DFT results

* Mo2Pt2Ta3Ti [#107]: PET-OMAD-S (machine-learned potential) (remark: doubtful: the cell and its end members may not have kept one structure) ΔE_mix vs. P4/mmm Ti2MoPt and P4/mmm Ta2MoPt -10.66 meV/atom